Calculated properties

Be2PbZnTe4 (P3m1), on the lattice of Be2HgZnTe4; HSE06; mean distance to the nearest neighbour: 2.512 Å; mean distance from the Pb site to its 4 nearest neighbours: 2.995 Å
Ba₄CaSe₅ (I4/mmm, no. 139), in the unit cell of Ba₄CaTe₅; r2SCAN; mean distance to the nearest neighbour: 3.309 Å; mean distance from the Se site to its 6 nearest neighbours: 3.476 Å
Ba₂OBrI (C2/m, no. 12), in the unit cell of Sr₂OBrI; r2SCAN; mean distance to the nearest neighbour: 2.744 Å; mean distance from the Ba site to its first shell of neighbours: 2.488 Å
Ba₂Au (P-3m1, no. 164), shear strain of +1.5% between the [11-20] and [0001] directions; r2SCAN; mean distance to the nearest neighbour: 3.266 Å; shortest distance from Au to its first shell of neighbours: 3.266 Å; longest distance from Au to its first shell of neighbours: 3.273 Å
TlAlMo₂O₈ (P-3m1, no. 164), in the unit cell of CsAlMo₂O₈; HSE06; mean distance to the nearest neighbour: 1.888 Å; mean distance from the Tl site to its 12 nearest neighbours: 3.369 Å
Pb₄SSe₂Te (P4/mmm, no. 123), (001) plane strained biaxially by +1%, remaining dimensions unchanged; r2SCAN; mean distance to the nearest neighbour: 3.040 Å; shortest distance from Te to its first shell of neighbours: 3.150 Å; longest distance from Te to its first shell of neighbours: 3.272 Å
Ga3AlN3P (R3m), +2% biaxial strain in the (0001) plane, other dimensions held; r2SCAN; mean distance to the nearest neighbour: 2.022 Å; shortest distance from Ga to its first shell of neighbours: 2.028 Å; longest distance from Ga to its first shell of neighbours: 2.234 Å
zinc-blende BP (F-43m, no. 216), shear strain of +4.5% between the [110] and [001] directions; HSE06; mean distance to the nearest neighbour: 1.932 Å; shortest distance from B to its first shell of neighbours: 1.932 Å; longest distance from B to its first shell of neighbours: 1.987 Å
chalcopyrite MgSiAs₂, (100) plane strained biaxially by +1.6%, remaining dimensions unchanged; r2SCAN; mean distance to the nearest neighbour: 2.447 Å; shortest distance from As to its first shell of neighbours: 2.380 Å; longest distance from As to its first shell of neighbours: 2.646 Å
TiAl3-type Pd₃In, (110) plane strained biaxially by +2%, remaining dimensions unchanged; r2SCAN; mean distance to the nearest neighbour: 2.831 Å; shortest distance from Pd to its first shell of neighbours: 2.831 Å; longest distance from Pd to its first shell of neighbours: 2.974 Å
AgHg2InS4 (I-42m), +3% uniaxial strain along [001], other dimensions held; r2SCAN; mean distance to the nearest neighbour: 2.536 Å; shortest distance from In to its first shell of neighbours: 2.503 Å; longest distance from In to its first shell of neighbours: 2.503 Å
Lu₂O₃ (Pnma, no. 62), in the unit cell of Y₂O₃; r2SCAN; mean distance to the nearest neighbour: 2.244 Å; mean distance from the Lu site to its first shell of neighbours: 2.393 Å
RbOsF₆ (R-3m, no. 166), in the unit cell of CsOsF₆; HSE06; mean distance to the nearest neighbour: 2.046 Å
NaK₂Br₃ (I4/mmm, no. 139), in the unit cell of NaK₂Cl₃; r2SCAN; mean distance to the nearest neighbour: 2.962 Å; mean distance from the Br site to its 6 nearest neighbours: 3.055 Å
Ruddlesden-Popper Sr₂TiO₄ (I4/mmm, no. 139), shear strain of +3% between the [100] and [001] directions; r2SCAN; mean distance to the nearest neighbour: 2.109 Å; shortest distance from Ti to its first shell of neighbours: 1.944 Å; longest distance from Ti to its first shell of neighbours: 1.987 Å
InBN₂ (P-4m2, no. 115), (110) plane strained biaxially by +1.5%, remaining dimensions unchanged; r2SCAN; mean distance to the nearest neighbour: 1.803 Å; shortest distance from In to its first shell of neighbours: 2.136 Å; longest distance from In to its first shell of neighbours: 2.136 Å
WAl (P4/mmm, no. 123), in the unit cell of TiAl; r2SCAN; mean distance to the nearest neighbour: 2.814 Å; mean distance from the W site to its 12 nearest neighbours: 2.832 Å
Sr₂Sc₃InO₈ (Cm, no. 8), (100) plane strained biaxially by +2.25%, remaining dimensions unchanged; HSE06; mean distance to the nearest neighbour: 2.180 Å; shortest distance from O to its first shell of neighbours: 2.062 Å; longest distance from O to its first shell of neighbours: 2.337 Å
Nb₃Co (Pm-3n, no. 223), in the unit cell of Nb₃Rh; r2SCAN; mean distance to the nearest neighbour: 2.650 Å; mean distance from the Co site to its 12 nearest neighbours: 2.878 Å
ZrTa2C (P63/mmc), on the lattice of ZrW2C; r2SCAN; mean distance to the nearest neighbour: 2.376 Å; mean distance from the Ta site to its 3 nearest neighbours: 2.161 Å
NaBO2 (Cmc21), +3% uniaxial strain along [010], other dimensions held; HSE06; mean distance to the nearest neighbour: 1.586 Å; shortest distance from Na to its first shell of neighbours: 2.291 Å; longest distance from Na to its first shell of neighbours: 2.409 Å
TaNi2Cu (I-4m2), on the lattice of ZrNi2Cu; r2SCAN; mean distance to the nearest neighbour: 2.590 Å; mean distance from the Ta site to its 12 nearest neighbours: 2.659 Å
NbCo4Al (F-43m), +1.5% uniaxial strain along [001], other dimensions held; r2SCAN; mean distance to the nearest neighbour: 2.443 Å; shortest distance from Co to its first shell of neighbours: 2.299 Å; longest distance from Co to its first shell of neighbours: 2.366 Å
Pb₂MgSnS₄ (Pmm2, no. 25), in the unit cell of Pb₂CdSnS₄; r2SCAN; mean distance to the nearest neighbour: 2.802 Å; mean distance from the Mg site to its 6 nearest neighbours: 2.783 Å
ZrV₅N₆ (P-3m1, no. 164), in the unit cell of ZrTi₅N₆; r2SCAN; mean distance to the nearest neighbour: 2.128 Å; mean distance from the V site to its 6 nearest neighbours: 2.123 Å
HfTiLi₂ (P4mm, no. 99), in the unit cell of HfTiAg₂; r2SCAN; mean distance to the nearest neighbour: 2.798 Å; mean distance from the Li site to its first shell of neighbours: 2.957 Å
Sr₄Se₂BrCl₃ (Cm, no. 8), in the unit cell of Sr₄Te₂BrCl₃; r2SCAN; mean distance to the nearest neighbour: 3.051 Å; mean distance from the Se site to its 6 nearest neighbours: 3.295 Å
Na₂NiZnO₄ (P2/m, no. 10), uniaxial [100] strain of +2.4%, laterally clamped; r2SCAN; mean distance to the nearest neighbour: 2.047 Å; shortest distance from Ni to its first shell of neighbours: 1.928 Å; longest distance from Ni to its first shell of neighbours: 1.929 Å
SnSTe (R-3m), on the lattice of TiSTe; r2SCAN+D3(BJ); mean distance to the nearest neighbour: 2.686 Å; mean distance from the Sn site to its 3 nearest neighbours: 2.543 Å
Sr₃BPO₃ (P6₃/mmc, no. 194), in the unit cell of Ba₃BPO₃; r2SCAN; mean distance to the nearest neighbour: 2.126 Å; mean distance from the Sr site to its first shell of neighbours: 2.695 Å
CsAlTe2 (C2), on the lattice of CsGaTe2; PBEsol; mean distance to the nearest neighbour: 2.910 Å; mean distance from the Al site to its 4 nearest neighbours: 2.631 Å
GeSiO₄ (P222₁, no. 17), in the unit cell of SnSiO₄; HSE06; mean distance to the nearest neighbour: 1.666 Å; mean distance from the Ge site to its 4 nearest neighbours: 1.745 Å